Calculated properties

At the B3LYP-D3(BJ) level, HF/TFA (235 °C, 3000 Pa) (remark: the pressure is the additive's, beside 1,000 Pa of HF) shows a helper's saddle-point energy on nitride of -0.46 eV and an oxide TS energy (with additive) of 0.26 eV.